ZnInAsSe (R3m, no. 160) | MPB, on r2SCAN with the gap of HSE06 | short-wavelength limit of anomalous group-velocity dispersion in a waveguide 1537 nm
HfNi₂B₂ (I4/mmm, no. 139) | r2SCAN | plasma frequency anisotropy ωp,mid/ωp,max along the principal axes 0.59 | solar absorptivity of a planar surface 36 % | T_vis (daylight, 10 nm thick film) 29 % | localized surface plasmon resonance quality factor −ε1/ε2 at 633 nm 0.35 | reflectivity at 633 nm 62 % | difference in reflectivity between polarization directions at a wavelength of 633 nm 10 points
HfPt₄Zn₃ (Pmma, no. 51) | r2SCAN | net magnetization 0.0 μ_B/atom
Cu₂MgIn₂S₅ (Cm, no. 8) | r2SCAN+rVV10 | calculated min. direct gap 0.43 eV
ZrIrGe (Pnma), wavelength: 633, thickness: 10 | r2SCAN, for the best-conducting or the mean polarisation (remark: above a zero of ε1 at 0.82 eV that is too damped to count) | lowest plasmon energy for the electric field along the most conductive direction or averaged over directions 20.76 eV
TlLaTiO₄ (P4/nmm, no. 129) | r2SCAN+rVV10 | compression modulus 76 GPa
ZrZn2Ge2 (P-3m1) | r2SCAN+rVV10 | E_f -0.3 eV atom⁻¹
NiNb₃S₆ (P6₃22, no. 182) | r2SCAN | density ρ 5.04 g cm⁻³ | energy relative to the most stable decomposition products -9 meV per atom | E_coh 5.36 eV atom⁻¹ | density of states at the Fermi level 0.37 per eV per atom; vs experimental value: density = 5.15 g/cm³ (X-ray)
ScO2 (C2/m) | HSE06 | calculated min. direct gap 5.50 eV
Bi₂TeO₆ (Cmce, no. 64) | r2SCANh | calculated min. direct gap 2.94 eV | calculated SOC-corrected band gap 2.88 eV | density ρ 8.91 g cm⁻³ | energy relative to the most stable decomposition products 7 meV per atom
Ba3SiO5 (I4/mcm) | r2SCAN | calculated min. direct gap 4.04 eV
Sr₃GeBr₂ (Immm, no. 71) | HSE06 | calculated E_gap 0.5 eV
Sc2MgO (P63/mmc) | r2SCAN+rVV10 | shear modulus μ 47 GPa | Young's modulus (Y) 118 GPa
Li₂SrGeTe₄ (I4̄2m, no. 121) | AMSET without the carriers' screening of phonons (r2SCAN's bands fitted to HSE06's, with spin-orbit coupling) | AMSET hole drift mobility at T = 600 K 16 cm² V⁻¹ s⁻¹ | AMSET power factor S²σ at optimal hole doping at 600 K 3.9 μW/(cm K²) | AMSET thermopower at 600 K for 10¹⁹ cm⁻³ hole doping 311 uV/K | figure of merit zT at 600 K and optimal hole doping, using an assumed value of κl 0.20 | second-best-axis μp at 600 K computed with AMSET 20 cm² V⁻¹ s⁻¹ | polar optical phonon scattering rate of holes in the pure crystal at 600 K 195.8 per ps
corundum-type Mg₄Ta₂O₉ | G0W0 with spin-orbit coupling | calculated E_gap 6.9 eV
Li₂ZnMnF₆ (R3, no. 146) | r2SCAN (remark: the magnetic order is undecided) | maximum local moment m_max 4.19 μ_B | net magnetization 0.00 T | energy advantage of parallel spin alignment over the best alternative arrangement 0.0 meV per magnetic atom